{"compound": "bare silicon (001) wafer surface, 2×1 reconstructed", "system": "reaction Si4H10(g) → Si2H5* + Si2H5* (dissociative adsorption; the two halves go to facing atoms of two dimer rows) at whichever two nearby dimer atoms give the lowest path (bare Si and bare Si), 2.36 nm² supercell", "method": "HSE06-D3(BJ)//r²SCAN+rVV10", "remark": "not checked against measurements", "adsorption energy prior to reaction, negative for binding [eV]": -1.29, "reaction energy for the lowest-energy site found, from separated reactants to product [eV]": -3.26}
{"compound": "chlorinated m-HfO2(-111) with 9.2 Cl/nm²", "system": "ligand transfer Cl* + CH3COOH → CH3COO* + HCl, which hands CH3COO to a top Hf atom (originally bonded to 4 O and 3 Cl), 1.31 nm² supercell", "method": "ωB97M-V//r²SCAN+rVV10", "remark": "not checked against measurements; includes the strain of a crowded layer", "pre-reaction adsorption energy, negative for a bound state [eV]": -0.68, "overall reaction energy for the lowest-energy surface structure found, separated reactants to separated products [eV]": -0.80}
{"compound": "dimerized Si0.5Ge0.5(100)-2×1 with one H adsorbed at each end of every dimer", "system": "reaction Si-H* + BCl3 → Si-BCl2* + HCl (ligand exchange on a hydrogen-ended surface), 1.22 nm² supercell", "method": "RPBE//r²SCAN+rVV10", "remark": "not checked against measurements; one random arrangement of the alloy", "adsorption energy prior to reaction, negative for binding [eV]": 0.21, "energy of reaction between isolated reactants and isolated products [eV]": 0.80, "reaction energy from separated reactants to adsorbed products, before desorption [eV]": 0.97, "desorption energy of the gaseous product [eV]": -0.16}
{"compound": "hydroxylated α-Al2O3(0001), with 15.3 bridging OH per nm²", "system": "reaction OH* + EtSH → SEt* + H2O (surface group's replacement), 1.37 nm² cell", "method": "ωB97M-V//r²SCAN+rVV10", "remark": "not checked against measurements", "adsorption energy prior to reaction, negative for binding [eV]": -0.49, "energy of the separated products relative to the separated reactants, at the best site found [eV]": 1.19}
{"compound": "β-Si3N4(0001) (NH2: 6.0 nm⁻², NH: 6.0 nm⁻²)", "system": "etch step (*N)2(*NH)Si(OH) + HF(g) → (*N)2SiF(OH)···*NH2 (HF adding across the Si-N back bond (to *NH)), cell area 1.50 nm²", "method": "HSE06-D3(BJ)//r²SCAN+rVV10", "remark": "not checked against measurements", "pre-reaction adsorption energy (negative = favorable) [eV]": -0.67, "reaction energy from separated reactants to product [eV]": 0.53}
{"compound": "Ge(111) surface covered with adsorbed chlorine", "system": "reaction H(g) + Cl* → HCl(g) (abstraction by a radical) at a surface Ge atom, 1.25 nm² supercell", "method": "r²SCAN+rVV10", "remark": "not checked against measurements", "adsorption energy prior to reaction, negative for binding [eV]": -0.04, "energy of reaction between isolated reactants and isolated products [eV]": -0.93, "reaction energy from separated reactants to adsorbed products, before desorption [eV]": -1.08, "desorption energy of the gaseous product [eV]": 0.14}
{"compound": "α-cristobalite SiO2(101) surface with a single-silanol density of 4.9 nm⁻²", "system": "reaction O-Hf(NEtMe)2(OH)* + H2O → O-Hf(NEtMe)(OH)2* + HNEtMe (co-reactant's ligand exchange; following O-H* + Hf(NEtMe)4 → O-Hf(NEtMe)3* + HNEtMe and then O-Hf(NEtMe)3* + H2O → O-Hf(NEtMe)2(OH)* + HNEtMe; the grafted Hf is bonded to one O and one OH of the surface), 1.63 nm² supercell", "method": "ωB97M-V//r²SCAN+rVV10", "remark": "not checked against measurements", "adsorption energy prior to reaction, negative for binding [eV]": -0.76, "energy of reaction between isolated reactants and isolated products [eV]": -0.33, "energy of the separated products relative to the separated reactants, at the best site found [eV]": -0.57, "reaction energy from separated reactants to adsorbed products, before desorption [eV]": -1.21, "desorption energy of the gaseous product [eV]": 0.88}
{"compound": "hydroxylated rutile SnO2(110), with 4.7 terminal OH and 4.7 bridging OH per nm²", "system": "reaction O-H* + ZnCl2 → O-ZnCl* + HCl (first ligand exchange), 1.29 nm² cell", "method": "r²SCAN+rVV10", "remark": "not checked against measurements; sensitive to the slab's thickness", "adsorption energy prior to reaction, negative for binding [eV]": -1.63, "energy of reaction between isolated reactants and isolated products [eV]": -0.15, "reaction energy from separated reactants to adsorbed products, before desorption [eV]": -0.69, "desorption energy of the gaseous product [eV]": 0.55}
{"compound": "bare Pt(111)", "system": "etch step SF6(g) → 3 F (each on 1 Pt) + SF3 (near the surface, with no covalent bond to it), where the SF3 is held as a cation (SF6 breaking its S-F bond), 1.07 nm² cell", "method": "rev-vdW-DF2//r²SCAN+rVV10", "remark": "not checked against measurements; its electronic state is in doubt", "pre-reaction adsorption energy, negative for a bound state [eV]": -0.19, "reaction energy from the separated reactants to the product [eV]": -0.42}
{"compound": "diamond(111), with one H on each top C atom", "system": "reaction C-H* + SiMe3(NMe2) → C-SiMe3* + HNMe2 (ligand exchange on a hydrogen-ended surface), 0.88 nm² supercell", "method": "RPBE//r²SCAN+rVV10", "remark": "not checked against measurements", "adsorption energy prior to reaction, negative for binding [eV]": 0.27, "energy of reaction between isolated reactants and isolated products [eV]": 2.17, "reaction energy from separated reactants to adsorbed products, before desorption [eV]": 2.31, "desorption energy of the gaseous product [eV]": -0.13}
{"compound": "H-precovered 4H-SiC(0001) surface with bilayer steps, bare only where the reaction needs open sites", "system": "reaction GeH4(g) → GeH3* + H* (dissociative adsorption; GeH3 goes to the C atom and H to the Si atom) at an atom of a step's edge and the lower terrace's nearest (bare C and bare Si), 2.62 nm² supercell", "method": "rev-vdW-DF2//r²SCAN+rVV10", "remark": "not checked against measurements", "adsorption energy prior to reaction, negative for binding [eV]": -0.23, "reaction energy relative to the separated reactants [eV]": -3.06}
{"compound": "bare Cu2O(111)", "system": "ligand transfer O* + NbF5 → O-NbF4* + F*, which hands F to a top Cu atom (originally bonded to 1 O), 1.24 nm² cell", "method": "RPBE//r²SCAN+rVV10", "remark": "not checked against measurements; a ligand has nearly transferred in the adsorbed state; a surface atom is also pulled from its site; an electron probably moves on adsorption; its electronic state is in doubt; other bonds change too; the surface has already gained unpaired spins", "pre-reaction adsorption energy, negative for a bound state [eV]": -0.60}
{"compound": "a-AlF3", "system": "ligand transfer F* + AlCl(CH3)2 → Cl* + AlF(CH3)2, which hands Cl to a top Al atom (originally bonded to 5 F), 1.39 nm² supercell", "method": "r²SCAN+rVV10", "remark": "not checked against measurements; one site of one small amorphous model", "pre-reaction adsorption energy, negative for a bound state [eV]": -2.11, "E_rxn, isolated reactants to isolated products [eV]": 0.11, "reaction energy from the separated reactants to the adsorbed products, before desorption [eV]": -1.23, "product desorption energy [eV]": 1.34}
{"compound": "a-AlOF", "system": "ligand transfer F* + Al(CH3)3 → CH3* + AlF(CH3)2, which hands CH3 to a top Al atom (originally bonded to 4 F and 2 O), 1.39 nm² supercell", "method": "HSE06-D3(BJ)//r²SCAN+rVV10", "remark": "not checked against measurements; one site of one small amorphous model; the starting site has a lower form", "pre-reaction adsorption energy, negative for a bound state [eV]": -1.52, "E_rxn, isolated reactants to isolated products [eV]": 0.09}